{"compound": "gaseous ZnCl2(NCMe)", "system": "name: (acetonitrile)dichlorozinc", "method": "PBE0-D3(BJ)//ωB97X-D3(BJ)", "remark": "not checked against measurements", "vertical ionization energy [eV]": 9.94, "adiabatic ionization energy [eV]": 9.37, "adiabatic electron affinity (the anion is in loosely held pieces) [eV]": 1.04, "anion vertical detachment energy (the anion is in loosely held pieces) [eV]": 2.88}
{"compound": "clean W(110) surface", "system": "C atom (in C2H5; bonded to 3 H and C, and to W of the surface; one of 2 alike) of reacted AlEt3 (split into C2H5Al (on W) and 2 × C2H5 (on W)), coverage 0.88 × 10¹⁴ cm⁻²", "method": "r²SCAN+rVV10", "remark": "other products may be lower", "shortest bond length C-H [Å]": 1.09, "longest bond length C-H [Å]": 1.15, "bond length C-C [Å]": 1.52, "bond length C-W (to the surface) [Å]": 2.54, "height above the adsorbate-free surface's top heavy atom [Å]": 2.6}
{"compound": "self-trapped-hole peroxide state (q = +2) in low-density amorphous InGaZnO4 (ρ = 5.53 g/cm³)", "system": "located within a few Å of an O atom contributing to the VBM, whose bonds were originally 1.84 Å to Ga and 1.87 and 1.91 Å to Zn, εF at the CBM, relative to the defect-free host", "method": "r2SCAN", "remark": "a learned potential made the glass; not checked against measurements, and a related check on crystals missed; one site in one model; the holes would rather be in the valence band", "formation energy (charge +2) [eV]": 3.03}
{"compound": "Ge:ZrO2 in the antipolar Pbca phase, 6.25 cation% Ge", "system": "Zr30Ge2O64 SQS supercell, one configuration, matched to the polar phase's (001) plane at -3% biaxial strain, own lowest-energy orientation", "method": "r²SCAN+rVV10", "remark": "not checked against measurements", "energy relative to the polar Pca21 film [meV per formula unit]": -46.6}
{"compound": "non-crystalline In-Zn oxide of metal composition In:Zn = 2:1", "system": "O atom (neighbours In at 2.12 Å (which has 5 O), In at 2.16 Å (5 O), In at 2.20 Å (4 O), In at 2.30 Å (6 O); 2.41 Å from the defect) at an O vacancy (charge +1; the missing O was bonded to 3 In and 1 Zn; nearest metals In at 1.8 Å, In at 2.2 Å, Zn at 2.2 Å, In at 2.8 Å and In at 3.6 Å)", "method": "LAK on r²SCAN geometries", "remark": "not checked against measurements; a learned potential made the glass; it may ionize in a larger cell; this form is never the stable one in HSE06", "isotropic ¹⁷O hyperfine coupling [MHz]": -66.2, "principal ¹⁷O hyperfine value (smallest in size) [MHz]": -57.5, "principal ¹⁷O hyperfine value (middle in size) [MHz]": -57.7, "principal ¹⁷O hyperfine value (largest in size) [MHz]": -83.4}
{"compound": "diamond-cubic Ge", "system": "substitutional B atom", "method": "DD-RSH-CAM + a hydrogenic model with r²SCAN's band mass", "remark": "an unsure finite-size correction; spin-orbit coupling matters here, and is left out; this method missed its lab check", "transition level above valence band (0/-1) [eV]": 0.01, "transition level below conduction band (0/-1) [eV]": 0.70, "experimental value": "Ge (Fd-3m): defect level above the valence band = 0.01 eV (for B, acceptor ionization energy), defect level above the valence band = 0.0104 eV (for B, acceptor, Ge site)"}
{"compound": "amorphous InGaZnO_x (In/Ga/Zn molar ratio 3/1/2)", "system": "O atom (bonded to 2 In and 1 Ga; 3.53 Å from the defect) at interstitial H (charge +1; as a hydroxyl; nearest metals Ga at 2.7 Å, In at 2.8 Å, In at 2.8 Å, In at 2.8 Å and Zn at 2.9 Å)", "method": "r2SCAN", "remark": "such values missed their lab check; a learned potential made the glass; includes a lasting rearrangement of the glass", "quadrupole coupling C_Q of ¹⁷O [MHz]": 4.25, "field-gradient asymmetry η": 0.18}
{"compound": "cubic NbC", "space_group": "Fm-3m", "system": "W diffusion via vacancies, occupying the Nb lattice site, associated with a missing Nb atom", "method": "RPBE on r²SCAN geometries", "remark": "not checked against measurements; the ideal crystal is unstable in this method; activation energies built on it missed their lab check", "migration barrier (in all three dimensions) [eV]": 4.55, "top of the highest hop in which the guest moves (above the lowest guest-vacancy pair) [eV]": 4.44}
{"compound": "SrTiO3 perovskite (1 Ti_Sr + 1 Sr vacancy per 8 f.u.)", "system": "minimum-energy configuration among those examined, symmetry P1, at zero applied stress", "method": "r²SCAN+rVV10", "remark": "not checked against measurements; functionals give different space groups", "share of O in the valence band edge": 0.97, "share of Ti in the conduction band edge": 0.88, "share of O in the conduction band edge": 0.11}
{"compound": "transition-state structure for H diffusing into the Cu(110) slab", "system": "1.8 H/nm², most stable surface site ↔ most stable subsurface site within the top 2.15 Å", "method": "rev-vdW-DF2", "height of H above the clean surface's top atoms [Å]": -1.59, "distance from H to the nearest Cu [Å]": 1.62, "Bader charge of H [e]": -0.21}
{"compound": "CH2CCC on Co/Si-terminated CoSi(100)", "method": "optB88-vdW//rev-vdW-DF2", "remark": "the same calculation in rev-vdW-DF2 missed its lab check", "formation energy (against CH4(g) and H2(g)) [eV]": 5.77}
{"compound": "pair of neutral Kr and Te atoms in vacuum", "system": "lowest electronic state found, head-on collision, vs. center-of-mass energy", "method": "scalar-relativistic PBE0", "remark": "not checked against measurements", "distance of closest approach (at 1000 eV) [Å]": 0.689, "distance of closest approach (at 3000 eV) [Å]": 0.483}
{"compound": "H12Si108 model of a-Si:H with 10% H", "system": "reaction Si-Si + H2 → Si-H + H-Si of one molecule with one Si-Si bond, local geometry of one bond chosen for a low-lying saddle point: length 2.34 Å, target Si attached to 4 Si, departing Si attached to 4 Si at 93°, 104° and 139° relative to the bond", "method": "r²SCAN+rVV10", "remark": "a learned potential made the glass", "calculated gap of the cell at Γ (before the molecule comes) [eV]": 1.17, "calculated gap of the cell at Γ (with the molecule beside it, before it reacts) [eV]": 1.16, "calculated gap of the cell at Γ (in the product) [eV]": 1.14}
{"compound": "non-crystalline In-Ga oxide of metal composition In:Ga = 1:5", "system": "Ga atom (with a share of the trapped electrons; neighbours O at 1.85, 1.98, 2.03 and 2.05 Å; nearest metal Ga at 2.55 Å; 2.21 Å from the defect) at an O vacancy holding one H (charge -1; as H on metal; the missing O was bonded to 3 Ga; nearest metals Ga at 2.1 Å, Ga at 2.2 Å, Ga at 2.3 Å, Ga at 3.1 Å and Ga at 3.7 Å)", "method": "HSE06 on r²SCAN geometries", "remark": "such values missed their lab check; a learned potential made the glass; metals trap two of the electrons, and in HSE06 such forms are almost never as stable as charge +1; includes a lasting rearrangement of the glass", "quadrupole coupling C_Q of ⁷¹Ga [MHz]": -24.8, "field-gradient asymmetry η": 0.45}
{"compound": "amorphous In-Ga-Zn oxide (In:Ga:Zn = 1:3:6)", "system": "O atom (neighbours Ga at 1.86 Å (which has 4 O), Zn at 1.95 Å (4 O), In at 2.15 Å (5 O)), defect-free, quenched sample 1, 1 eV broadening, energy scale calibrated to ZnO's measured peak", "method": "LAK with a full core hole on r²SCAN geometries", "remark": "not checked against measurements; a learned potential made the glass", "peak cross-section of the O K-edge absorption (1st of 4 peaks) [Mb]": 0.85, "peak cross-section of the O K-edge absorption (2nd of 4 peaks) [Mb]": 0.72, "peak cross-section of the O K-edge absorption (3rd of 4 peaks) [Mb]": 0.84, "peak cross-section of the O K-edge absorption (4th of 4 peaks) [Mb]": 0.51}
{"compound": "the aqueous cleavage of the Al-O bond of Al(OH)2(H2O)-OSi(OH)3 (a cluster model of a silicate of Al) by acid hydrolysis with H3O⁺", "system": "3 further explicit waters, etchant at 1 mol/L, hydrolysis", "method": "ωB97M-V/SMD//B3LYP-D4", "remark": "this method missed its lab check; includes the metal's uptake of water; the metal may hold too few waters; forms with a further bridge, which can be much lower, were left out", "electronic energy of the reactant complex relative to the separated reactants [kJ/mol]": -108.3, "electronic energy of the transition state relative to the separated reactants (Al-O breaks) [kJ/mol]": -45.4, "electronic energy of the product complex relative to the separated reactants [kJ/mol]": -58.2}